TlLuTe2 [R-3m] | r²SCAN+rVV10 | volume 33 A^3/atom
Ba2BiCl [R-3m] | r²SCAN+rVV10 (remark: without LO-TO splitting) | highest phonon wavenumber at q = 0 (without LO–TO splitting) 115 cm⁻¹
MnP-type platinum monosilicide | r²SCAN | theoretical density 12.29 g/cm3 | signed distance to the hull of all other phases (positive above) -32 meV per atom | atomisation energy per atom 5.86 eV per atom | N(E_F) 0.22 per eV per atom [observed: density 12.4 g/cm³ (orthorhombic, 298 K)]
Cs2ZrO3 [Cmcm] | HSE06, of the electrons alone, at long wavelengths | n_max − n_min 0.057 | index of refraction (n) 1.782